DFT results

According to r2SCAN+rVV10, a regular Si-O bond near the interface of SiO2 on Si0.75Ge0.25(001) strained to Si (0.6 Å into the Si0.75Ge0.25 from interface 1, total charge 0, reaction: Si-O + H2O → Si-OH + H-O) (remark: one path at one site in one model; the products have a lower arrangement; not checked against measurements) has an energy of the final state relative to the neutral site alone and H2O in the gas of 1.14 eV.